Calculated properties

BEEF-vdW predicts that rhombohedral As₄Te₃ in R-3m, #166 (+1.5% uniaxial strain along [0001]) (remark: doubtful: the k-mesh, or the interpolation on it, may be too coarse) has an electronic DOS in a window of about ±0.4 eV centered on the Fermi energy of 0.201 states/eV per atom.
DFT-PBEsol predicts that monoclinic Ga₅Ir₂ in C2/c, #15 (-3% uniaxial strain along [010]) has an electronic DOS in a window of about ±0.4 eV centered on the Fermi energy of 0.190 states/eV per atom, a strain energy of 8.429 meV/atom and a σ_uniaxial (tensile > 0) of -5.696 GPa.
r2SCAN-L predicts that Si5S6 in C2/m has an electronic DOS in a window of about ±0.4 eV centered on the Fermi energy of 0.299 states/eV per atom.
HSE06+D3(BJ) predicts that trigonal ordered ZrPtSe₂.₅Te₁.₅ in P3m1, #156 (+2.4% biaxial strain in the (0001) plane, other dimensions held) has an electronic DOS in a window of about ±0.4 eV centered on the Fermi energy of 0.231 states/eV per atom.